Simulation summary

## YSc3O6 (Ia-3, no. 206)
HSEsol results
calculated energy band gap: 5.41 eV

## Bi16AlO18(SO3)7F (P1, no. 1), non-spin-polarized
HSE06 hybrid DFT results
calculated energy band gap: 3.67 eV

## SrZrSiO5 (C2/c, no. 15)
HSE06 hybrid DFT results
calculated energy band gap: 6.13 eV

## Al2Ge2O7 (C2/c, no. 15)
DD-r2SCANH with spin-orbit coupling results
calculated energy band gap: 7.67 eV

## Th3Au4Si4 (Immm, no. 71)
r2SCAN meta-GGA results
calculated energy band gap: 0.00 eV

## Sc2Zr3N4 (P-3m1, no. 164)
r2SCAN meta-GGA results
calculated energy band gap: 0.00 eV

## Cs4Mg3Cl10 (Cmce, no. 64)
HSE06 hybrid DFT results
calculated energy band gap: 6.55 eV

## InSiSe3 (R-3)
HSE06+D3 results
calculated energy band gap: 1.74 eV

## CaBi2O6 (P-31m, no. 162)
DD-r2SCANH with spin-orbit coupling results
calculated energy band gap: 3.78 eV

## Sr4ZrN4 (P-1, no. 2)
HSE06 hybrid DFT results
calculated energy band gap: 1.77 eV

## Lu7Ni2Te2 (Imm2, no. 44)
DFT (PBEsol) results
calculated energy band gap: 0.00 eV

## CsCl2F (P4/mmm, no. 123)
HSE06 hybrid DFT results
calculated energy band gap: 4.12 eV

## BaIrSi (P4/nmm, no. 129)
r2SCAN+rVV10 results
calculated energy band gap: 0.00 eV

## Zr8ON2 (C2/m, no. 12)
HSE06 hybrid DFT results
calculated energy band gap: 0.00 eV

## Pr2PtO4 (Cmce, no. 64)
HSE06 hybrid DFT results
remark: 4f levels left out
calculated energy band gap: 2.04 eV

## TiBe16Ge7Si8P32 (I-4, no. 82)
r2SCANh results
calculated energy band gap: 1.77 eV

## Ag7CuTa4Nb4O24 (I4mm, no. 107)
HSE06 hybrid DFT results
calculated energy band gap: 1.76 eV

## Ca2As2O7 (P-1, no. 2)
r2SCAN meta-GGA results
calculated energy band gap: 4.25 eV

## SiAs4Se8 (F-43m, no. 216)
evGW0 results
calculated energy band gap: 1.14 eV

## Y2WO6 (P2_12_12_1, no. 19)
r2SCAN meta-GGA results
calculated energy band gap: 3.91 eV

## Cd4Te2SeS (I-4)
DD-RSH-CAM with spin-orbit coupling results
calculated energy band gap: 1.78 eV

## Cu16Cd8Sn7RuTe16S16 (Fmm2)
HSE06 hybrid DFT results
calculated energy band gap: 0.60 eV

## Mg2HgSe3 (Cc, no. 9)
G0W0 with spin-orbit coupling results
calculated energy band gap: 2.60 eV

## InAlN2 (Pna2_1, no. 33)
HSE06 hybrid DFT results
calculated energy band gap: 2.78 eV
experimental value: Al0.5In0.5N (alloy, wurtzite, P63mc): optical gap 2.56 eV (film, sputtered on sapphire, degenerate n-type 10^20-10^21 cm-3, Burstein-Moss shifted)

## GdWO4Cl (C2/m, no. 12)
HSE06 hybrid DFT results
calculated energy band gap: 4.58 eV

## Ga2Al4O8(O2) (Pnnm)
HSE06 hybrid DFT results
calculated energy band gap: 5.67 eV

## SbAsSe3 (Pnma, no. 62)
HSE06 hybrid DFT results
calculated energy band gap: 0.93 eV

## BaTb2PdO5 (P4/mbm)
GW (G0W0 from r2SCAN) results
remark: 4f levels left out
calculated energy band gap: 4.13 eV

## CdAlSbS (Pna2_1, no. 33)
HSE06 hybrid DFT results
calculated energy band gap: 2.01 eV

## CaZrO3 (R3c, no. 161)
HSE06 hybrid DFT results
calculated energy band gap: 6.07 eV

## LaBi3Te6 (R3m, no. 160)
HSE06 hybrid DFT results
calculated energy band gap: 1.14 eV

## 27R-SiC
HSE06 hybrid DFT results
calculated energy band gap: 2.92 eV
experimental value: SiC (4H, P63mc): band gap 3.26 eV (below 5 K)